First-principles data

LDA predicts that Al<sub>4</sub>CuPt (C2/m) (remark: doubtful) has a DOS within ~0.4 eV of E<sub>F</sub> of 0.325 states/eV per atom. HSE12 predicts that a neutral Ni-on-Ge antisite in La2Ni2GeSi (P4mm) (24-atom cell) has a DOS within ~0.4 eV of E<sub>F</sub> of 0.479 states/eV per atom. optB88-vdW predicts that S<sub>P</sub> in Rh<sub>9</sub>La<sub>3</sub>P<sub>2</sub> (P-3m1) (site fraction 1/4) has a DOS within ~0.4 eV of E<sub>F</sub> of 0.601 states/eV per atom. HSEsol predicts that A15 IrTi<sub>3</sub> has a DOS within ~0.4 eV of E<sub>F</sub> of 0.871 states/eV per atom.